Calculated properties

At the r2SCAN+rVV10 level, Ac3SbSe2 (space group P63/mmc) (element: F) shows a mean binding energy of F in the voids of 5.89 eV per atom, a swelling on filling with F of 2.3 %, an energy above rivals once filled with F of 41 meV per atom, a mean binding energy of the F that fills it of 5.89 eV and a size of the change of volume for each F atom added of 4.7 Å³.
According to r2SCAN meta-GGA, CrB-type SrGe (element: F) has a mean binding energy of F in the voids of 5.57 eV per atom, a swelling on filling with F of 8.7 % and an energy above rivals once filled with F of 74 meV per atom.
At the r2SCAN meta-GGA level, Y6CoBi2 (space group P-62m) shows a mean binding energy of F in the voids of 5.34 eV per atom, a swelling on filling with F of 2.6 %, a F atoms taken up per formula unit of 1, an energy above rivals once filled with F of 63 meV per atom and a mean binding energy of the F that fills it of 5.34 eV.